Simulation summary

| Compound | System | Functional | Remark | Result |
|---|---|---|---|---|
| SiH2Cl2(ads) → SiH2Cl(ads) + Cl(ads) on Si-terminated CoSi2(111) at an Cl precoverage of 9.0 nm⁻² | 1.12 nm² cell | r2SCAN+rVV10//rev-vdW-DF2 | not checked against measurements; the surface itself rearranges; the layer rearranges into a higher form than its reference, and a lower one may exist; may include a further rebuilding of the surface | reaction energy relative to isolated adsorbed species, without coadsorbate interactions 1.55 eV |
| ZnO (P63mc) with Bi on 2.78% of the Zn sites (1.2×10²¹ cm⁻³) | periodic array of neutral dopants, at the undoped r2SCAN lattice, no spin-orbit coupling | r²SCAN | not checked against measurements | Bi p level center in the CB above the VBM 3.76 eV; bottom of the Bi p level in the conduction band (above the valence band edge) 3.63 eV; top of the Bi-p-derived conduction-band states above the valence band maximum 4.11 eV; filling of the Bi p level in the conduction band 0.0 %; share on Bi of the Bi p level in the conduction band 31 % |
| 4H-silicon carbide | zinc interstitial (Zn(i)), 4H polytype, charge +2 | PBEsol (partly with r2SCAN force constants) + T-matrix | not checked against measurements; the defect's scattering is probably a little low; a charged defect's resonance can depend on the cell's size | frequency of the lowest phonon-scattering resonance, sharp or broad, determined from scattering phase shifts 5.2 THz |
| aqueous Ti(OH)3-OTi(OH)3 + HF reaction (Ti–O cleavage, TiO2 cluster model) | 2 further explicit waters, etchant at 1 mol/L, a path on which the metal first binds the new group | PBE0-D3(BJ)/SMD//B3LYP-D4 | this method missed its lab check; includes the metal's uptake of water; the metal may hold too few waters; forms with a further bridge, which can be much lower, were left out | ΔG(separated reactants → reactant complex) at 25 °C 10.2 kJ/mol; Gibbs free energy of the first transition state (Ti-F bond formation) relative to the separated reactants at 25 °C 29.7 kJ/mol; free energy at 25 °C of the intermediate with the bond unbroken and a new non-aqua ligand on the metal centre, relative to the isolated reactants -24.0 kJ/mol; Gibbs free energy change ΔG on going from the separated reactants to the second TS (Ti–O scission) at 25 °C 33.6 kJ/mol; Gibbs free energy change from the separated reactants to the product complex at 25 °C 10.6 kJ/mol |